DFT results

According to optB88-vdW, a Cd-for-Ni substitution in NiPt2Fe [#123] (25% Cd-doped) has a density of states within about 0.4 eV of the Fermi energy of 0.984 states/eV per atom, a degree of spin polarisation around EF of -57.09 %, a total spin magnetic moment of the cell of 17.28 μB and a maximum spin magnetic moment on a single atom of 3.088 μB.
At the rev-vdW-DF2 level, a Cu-for-Pt substitution in PtIrLa3 [#12] (sublattice concentration 1/6) shows a density of states within about 0.4 eV of the Fermi energy of 0.767 states/eV per atom.
According to r2SCAN+rVV10, a neutral C vacancy in TaC [I4/mmm] (under -1.6% of biaxial strain in the (001) plane, 32-atom cell) has a density of states within about 0.4 eV of the Fermi energy of 0.293 states/eV per atom.
According to optB88-vdW, FeCaPN [#129] has a density of states within about 0.4 eV of the Fermi energy of 0.371 states/eV per atom.
According to optB88-vdW, Zr3Zn3N [Fd-3m] has a density of states within about 0.4 eV of the Fermi energy of 0.670 states/eV per atom.
At the hybrid DFT (HSE06) level, Pt6MnY [#123] shows a density of states within about 0.4 eV of the Fermi energy of 0.495 states/eV per atom, a degree of spin polarisation around EF of -2.46 % and a maximum spin magnetic moment on a single atom of 4.402 μB.
According to r2SCAN+SOC, a Ca-for-Sr substitution in PdMg2Sr [#63] (sublattice concentration 1/8) has a density of states within about 0.4 eV of the Fermi energy of 0.523 states/eV per atom.
At the hybrid DFT (HSE06) level, a neutral Hf vacancy in ZrHfCS [#164] (simulation box of 32 atoms) shows a density of states within about 0.4 eV of the Fermi energy of 0.208 states/eV per atom.
At the DFT-PBEsol level, Fe2SiGe [#4] shows a density of states within about 0.4 eV of the Fermi energy of 0.882 states/eV per atom, a degree of spin polarisation around EF of -30.97 %, a maximum spin magnetic moment on a single atom of 0.981 μB and an E_mix (ref. FeSi and FeGe, both P213) of 32.77 meV/atom.
At the hybrid DFT (HSE06) level, a Ni-for-Au substitution (14-fold site) in Ag3Au3Mg2 [#71] (sublattice concentration 1/12) shows a density of states within about 0.4 eV of the Fermi energy of 0.248 states/eV per atom.
According to r2SCAN+D3(BJ), Bi4TiHf3 [#59] has a density of states within about 0.4 eV of the Fermi energy of 0.720 states/eV per atom.
At the TM level, Sc2Mo2Cr7Co [P21] (middle pair) shows a density of states within about 0.4 eV of the Fermi energy of 1.033 states/eV per atom.
At the DFT-PBEsol level, a neutral Co interstitial in CoZr6As2 [#157] (simulation box of 27 atoms) shows a density of states within about 0.4 eV of the Fermi energy of 0.805 states/eV per atom.
At the DFT-PBEsol level, a neutral H interstitial in Cu2NiMn [#123] (simulation box of 32 atoms) shows a density of states within about 0.4 eV of the Fermi energy of 0.547 states/eV per atom, a degree of spin polarisation around EF of -47.24 %, a total spin magnetic moment of the cell of 36.36 μB and a maximum spin magnetic moment on a single atom of 3.571 μB.
According to SOGGA, Co3SnGe2 [#191] has a density of states within about 0.4 eV of the Fermi energy of 0.581 states/eV per atom.
According to DFT (LDA), Ti4MgS8 [#166] has a density of states within about 0.4 eV of the Fermi energy of 0.477 states/eV per atom.
According to r2SCAN+D3(BJ), CrTa2S6 [#162] has a density of states within about 0.4 eV of the Fermi energy of 0.337 states/eV per atom, a degree of spin polarisation around EF of -44.34 %, a maximum spin magnetic moment on a single atom of 2.694 μB and an E_mix (ref. TaS2 and CrS2, both P-3m1) of -158.4 meV/atom.
According to DFT (r2SCAN), a Cl-for-O substitution (site 5 of 7) in Ti3LaO7 [#11] (sublattice concentration 1/28) (remark: doubtful: a missing or small moment may come from starting with too little spin, or none) has a density of states within about 0.4 eV of the Fermi energy of 0.392 states/eV per atom.
According to DFT-PBEsol, MgRh2In [Fm-3m] has a density of states within about 0.4 eV of the Fermi energy of 0.367 states/eV per atom.
According to HSEsol, a neutral H vacancy in K2MgCoH6 [P-3] (30-atom cell) has a density of states within about 0.4 eV of the Fermi energy of 0.182 states/eV per atom.
At the r2SCAN+SOC level, a Pt-for-Ge substitution in Co7Hf4Ge6 [#229] (sublattice concentration 1/12) shows a density of states within about 0.4 eV of the Fermi energy of 0.439 states/eV per atom.
According to SCAN, Sn4Ga6PdCuCa6 [#189] has a density of states within about 0.4 eV of the Fermi energy of 0.305 states/eV per atom.
According to DFT (r2SCAN), Ta substituting for Y in YPd7 [Fm-3m] (1 in 4) (remark: doubtful) has a density of states within about 0.4 eV of the Fermi energy of 0.960 states/eV per atom.
According to optB88-vdW, SnAg2GeTe4 [#42] has a density of states within about 0.4 eV of the Fermi energy of 0.224 states/eV per atom.
At the DFT (LDA) level, Ru3NbSi2 [#123] (remark: doubtful) shows a density of states within about 0.4 eV of the Fermi energy of 0.560 states/eV per atom.
According to DFT (r2SCAN), a Li-for-Ni substitution in CuAl2-type NiTa2 (sublattice concentration 1/8) has a density of states within about 0.4 eV of the Fermi energy of 0.886 states/eV per atom.
At the DFT-PBEsol level, a neutral Pd vacancy (site 2 of 5) in VPd14Al [P4/mmm] (32-atom cell) shows a density of states within about 0.4 eV of the Fermi energy of 1.177 states/eV per atom, a degree of spin polarisation around EF of 6.45 %, a total spin magnetic moment of the cell of 0.998 μB and a maximum spin magnetic moment on a single atom of 0.609 μB.
According to hybrid DFT (HSE06), a neutral Ge antisite on the Ni site in RuNiBaGe2 [#119] (simulation box of 25 atoms) has a density of states within about 0.4 eV of the Fermi energy of 0.380 states/eV per atom.
At the hybrid DFT (HSE06) level, Au substituting for Pt in IrPtCuAl [F-43m] (1 in 8) shows a density of states within about 0.4 eV of the Fermi energy of 0.229 states/eV per atom.
According to HISS+SOC, Sb substituting for Si (site 5 of 7) in GeSi15 [R3] (1 in 30) has a density of states within about 0.4 eV of the Fermi energy of 0.151 states/eV per atom.
At the DFT (r2SCAN) level, Hf substituting for La in MgLaSi2 [I41/amd] (1 in 8) shows a density of states within about 0.4 eV of the Fermi energy of 0.267 states/eV per atom.
At the DFT-PBEsol level, a Pd-for-Nb substitution in L12 Ru3Nb (sublattice concentration 1/8) shows a density of states within about 0.4 eV of the Fermi energy of 1.091 states/eV per atom.